rock-salt CaTe [Fm-3m]; r2SCAN+rVV10; bulk modulus: 42 GPa; vs observed: bulk modulus = 42 GPa (rock-salt)
RhTe2 [Pa-3]; r²SCAN; bulk modulus: 103 GPa
triclinic KMo5SeS9 [P-1, no. 2]; r²SCAN; bulk modulus: 32 GPa
rhombohedral Sr3Al(BO3)3 [R-3, no. 148]; r²SCAN; bulk modulus: 105 GPa
hexagonal Hf2Pd7Pt6 [P6_3/mcm, no. 193]; r²SCAN; bulk modulus: 216 GPa
Cs2Rb3Ti8O18 [Pm]; r²SCAN; bulk modulus: 79 GPa
rhombohedral Gd3BiO6 [R-3, no. 148]; r²SCAN; bulk modulus: 104 GPa
orthorhombic BaLu4Sn4Se [Pmmn, no. 59]; r2SCAN+rVV10; bulk modulus: 66 GPa
monoclinic ZnScGaO4 [P2/m, no. 10]; r²SCAN; bulk modulus: 176 GPa
Ni2PtAl2Ge [P4/mmm]; r²SCAN; bulk modulus: 177 GPa
LiPt2Al4 [R-3m]; r²SCAN; bulk modulus: 139 GPa
Ni6RuPt5 [Pmmm]; r²SCAN; bulk modulus: 232 GPa